DFT results

crystal, symmetry, case, theory, remark, result
Mg2ScPO2, I4/mmm, -, LDA, doubtful: it includes the strain energy of another functional's geometry, formation energy from the elements -2.3 eV atom⁻¹
body-centered tetragonal Sn, I4/mmm, -1.2% biaxial strain in the (110) plane, r²SCAN, -, strain component in the direction normal to (110) 1.439 %